Computed values

When Y₂Zn₅Ga₃ [P4̄m2, tetragonal] is calculated with r²SCAN, the average Bader charge of Y is 1.66 e, the average Bader charge of Zn is -0.35 e and the average Bader charge of Ga is -0.52 e.

When the 99Ru Mössbauer spectrum of PrRuGe [P4/nmm, tetragonal] is calculated with r²SCAN, the Ru isomer shift δ (vs. Ru metal) is -0.40 mm/s, the quadrupole coupling eQV_zz at the Ru site is 0.24 mm/s, the principal EFG component Vzz at the Ru site is 3.07 ×10²¹ V/m² and the asymmetry parameter η of the Ru EFG tensor is 0.00.

We ran r²SCAN on Ti₃Co₄Zn [R3̄m, rhombohedral] and found that its E_form is -0.36 eV per atom.

We ran r2SCAN+U on Li₃CoMnO₅ [C2/m, monoclinic] and found that its CB effective mass me* at 13° from the a* direction is 35 m₀.